With SevenNet-0 (machine-learned potential), we obtain for ScCuCoGa (F-43m) a lowest optical phonon at the zone centre (negative if imaginary) of 88.38 cm⁻¹.
With r²SCAN, we obtain for Al2GeTe (I-42d) a lowest optical phonon at the zone centre (negative if imaginary) of 77.85 cm⁻¹, a mean electronic relative permittivity of 10.07 and a long-wavelength refractive index (mean over directions) of 3.174.